Ga4Al2AsN3P2 in C2 by PET-OMAD-S (machine-learned potential) → formation energy per atom -0.48 eV atom⁻¹
4H-SnS2 in P63mc, sheet, 1 layer by r²SCAN+D3(BJ) (remark: doubtful: it includes the strain energy of another functional's geometry) → formation energy per atom -0.54 eV atom⁻¹
intermetallic Ta2WMo in Immm by SevenNet-0 (machine-learned potential) → formation energy per atom -0.17 eV atom⁻¹
Hf6NbN7 in R-3m by AM05 (remark: doubtful: it includes the strain energy of another functional's geometry) → formation energy per atom -1.95 eV atom⁻¹
Ga2Al2SbAs3 in P3m1 by GGA-PBE (remark: doubtful: it includes the strain energy of another functional's geometry) → formation energy per atom -0.32 eV atom⁻¹
NaAgLi2H8N4 in C2 by PET-MAD-S 1.6 (machine-learned potential) → formation energy per atom -0.34 eV atom⁻¹
In9AlGa2Te3Se9 in P31m by PET-OMAD-S+D3(BJ) (machine-learned potential) → formation energy per atom -0.38 eV atom⁻¹
Ca3Hg3AsP2 in P-6 by GGA-PBEsol → formation energy per atom -0.63 eV atom⁻¹
intermetallic Ta3Cu in Pm-3m by PW91 (remark: doubtful: it includes the strain energy of another functional's geometry) → formation energy per atom 0.18 eV atom⁻¹
intermetallic Pb3Sn in C2/m by r²SCAN (remark: doubtful: it includes the strain energy of another functional's geometry) → formation energy per atom 0.07 eV atom⁻¹
Ga2Sc3AlB2N8 in C2 by MACE-MPA-0 (machine-learned potential) (remark: doubtful: it relaxed to a cell whose proportions differ from the given one's by over 8%) → formation energy per atom -0.98 eV atom⁻¹
2H-cadmium iodide, ultrathin sheet, thickness 1 layer by GGA-PBE (remark: doubtful: it includes the strain energy of another functional's geometry) → formation energy per atom -0.70 eV atom⁻¹